Ru(0001) with one hcp-bound O atom per four top-layer Ru atoms (2×2 periodicity), I atom (in ITi; bonded to Ti) of reacted TiI4 (split into ITi (on O and Ru) and 3 × I (on Ru)), surface concentration Γ = 0.99 nm⁻² / r2SCAN+rVV10 (remark: other products may be lower) / d_I-Ti 2.64 Å / Δz above the uppermost heavy atom of the adsorbate-free surface 3.5 Å
bare NiAl(110), I atom (in I3Ti; bonded to Ti; one of 2 alike) of reacted TiI4 (split into I3Ti (on Ni) and I (on Al and Ni)), coverage 1.08 per nm² / r2SCAN+rVV10 (remark: other products may be lower) / d_I-Ti 2.62 Å / Δz above the uppermost heavy atom of the adsorbate-free surface 3.2 Å